DFT results

When the (001) surface of Rh8Sn in I4/mmm (7.7 Å film) is calculated with r²SCAN+D3(BJ), the calculated energy gap is 0.00 eV.
When a (101)-oriented Cs2TeCl4Br2 surface in I4/mmm, #139 (12.2 Å slab) is calculated with r2SCAN, the surface formation energy is 0.08 J/m².
When a Bi-on-P substitution (BiP) in ordered chalcopyrite zinc tin phosphide (Bi doping level: 12.5%) is calculated with r2SCAN, the calculated maximum bandgap in the neighbourhood of the Fermi energy is 0.479 eV and the calculated gap between the highest occupied and lowest unoccupied levels is 0.479 eV. When undoped ZnSnP2 (chalcopyrite, I-42d) is measured, the band gap is 1.45 eV.
When LaPt4CuGa2 in R-3m, #166 is calculated with MS-PBEl, the electronic density of states near the Fermi level (within about 0.4 eV) is 0.409 states/eV per atom.
When Ta4ZnGaC2 in P-6m2 is calculated with SevenNet-l3i5 (machine-learned potential), the mean atomic volume is 14.3 Å3/atom.
When Ba2SiTe4 in P21/m is calculated with GAM, the E_f is -0.89 eV per atom.
When SrGaN in P4/nmm, #129 is calculated with r2SCAN, the a is 3.809 Å, the unit cell dimension c is 7.755 Å, the density is 5.057 g/cm³, the mean nearest-neighbor separation is 2.105 Å and the shortest interatomic distance d_min is 1.846 Å.
We ran HSE06 on a Hf-on-Ta substitution (HfTa) in TaW7 in Pm-3, #200 (1 out of 8) (remark: doubtful) and found that its electronic density of states near the Fermi level (within about 0.4 eV) is 0.420 states/eV per atom.
When neutral antisite Cd on the Zn sublattice (CdZn) in Cd2Hg3ZnS6 in P3m1, #156 (48-atom supercell) is calculated with vdW-DF-cx, the calculated maximum bandgap in the neighbourhood of the Fermi energy is 0.375 eV and the calculated gap between the highest occupied and lowest unoccupied levels is 0.375 eV.
We ran rigid-ion Morse (force field) on Ca2ZnO3 in Immm, #71 and found that its mean atomic volume is 12.2 Å3/atom.
When a Zn-on-Cu substitution (ZnCu) (7-fold site) in YCu3P2 in P-3m1, #164 (Zn doping level: 16.7%) is calculated with vdW-DF3-opt2, the electronic density of states near the Fermi level (within about 0.4 eV) is 0.245 states/eV per atom.
We ran PBEsol on a (11-20)-oriented PtCoGe surface in P3m1, #156 (4.0 Å slab) and found that its electronic density of states near the Fermi level (within about 0.2 eV) is 0.886 states/eV per atom, its spin polarization around the Fermi energy is -42.99 % and its maximum local spin moment is 1.829 μ_B.
We ran HISS on a Co-on-Ru substitution (CoRu) in RuAgO4 in C2/c, #15 (1 out of 4) and found that its electronic density of states near the Fermi level (within about 0.4 eV) is 0.156 states/eV per atom.
When a Sn-on-Pb substitution (SnPb) (8-fold site) in Th5Pb4 in P63/mcm, #193 (1 out of 16) is calculated with PBEsol, the substitution energy E_sub is -0.57 eV.
When the (110) surface of Ba3O2 in I41md (5.5 Å film) is calculated with r2SCAN, the electronic density of states near the Fermi level (within about 0.2 eV) is 0.530 states/eV per atom.
We ran r2SCAN on Co substituting for Pt (next to 11 Cu and 1 Pt) in Pt3Cu8 in C2/m (1 in 9) and found that its substitution energy E_sub is 0.91 eV.
We ran HSE06 on a Ga-on-Sn substitution (GaSn) in Pd2CuSn in P4/mmm, #123 (1 out of 8) and found that its electronic density of states near the Fermi level (within about 0.4 eV) is 0.369 states/eV per atom.
When As substituting for P in MgGeP2 in I-42d (1 in 16) is calculated with SevenNet-l3i5 (machine-learned potential), the substitution energy E_sub is 0.13 eV.
We ran PBEsol on Mg4ZnS4Se in Cm, #8 and found that its hole effective mass m_h* harmonically averaged over directions is 0.426 mₑ.
When Ba2Sc2Au2Te3Se3 in Pm, #6 is calculated with PET-MAD-S 1.6 (machine-learned potential), the bulk modulus is 44 GPa.
We ran r2SCAN on Hf2Cu2SnSiAsP in I212121, #24 and found that its E_f is -0.50 eV per atom.
When dinickel silicide (Ni2Si) in P-62m, #189 is calculated with PBEsol+DMFT, the maximum dynamically screened moment of a d shell in the paramagnetic state is 0.043 μ_B and the max. instantaneous d moment is 0.976 μ_B.
When MgBe3Te4 in P-43m is calculated with PBEsol, the conduction-band effective mass is 0.40 mₑ.
When a neutral La vacancy (10-fold site) in La8Ge5Bi in I-4 (28-atom cell, from the pure elements) is calculated with PBEsol, the E_form is 2.65 eV.
We ran SG4 on the (100) surface of ScNiC2 in P4/nmm (10.0 Å film) (remark: doubtful: it includes the strain energy of another functional's geometry) and found that its surface formation energy is 2.27 J/m².
When Sr2CoTcO6 in I4/m is calculated with PBEsol (remark: not the ground state), the magnetic moment is 0.20 μB/atom.
When the neutral N interstitial (N_i) in AuAg3 in I4/mmm, #139 (32-atom supercell) is calculated with PBEsol (remark: doubtful), the electronic density of states near the Fermi level (within about 0.4 eV) is 0.313 states/eV per atom.
We ran HSEsol on a (001)-oriented Zr2Ti2C3 surface in C2/m, #12 (5.3 Å slab) (remark: doubtful: it includes the strain energy of another functional's geometry) and found that its surface formation energy is 2.38 J/m².
When a (11-20)-oriented surface of lead metastannate (PbSnO3) in R-3, #148 (10.9 Å slab) is calculated with r²SCAN+rVV10, the CBM depth below vacuum is 3.37 eV.
We ran rVV10 on ordered MoS1.5Te0.5 in P2/m, #10 and found that its softest optical mode frequency at q = 0 (negative if unstable) is 23.65 cm^-1.
When NiPtBi3 in P21/m, #11 is calculated with SG4, the electronic density of states near the Fermi level (within about 0.4 eV) is 0.525 states/eV per atom.
We ran r2SCAN on the (101) surface of CaLaCo4P4 in P4/mmm (3.5 Å film) and found that its magnetic moment is 0.33 μB/atom.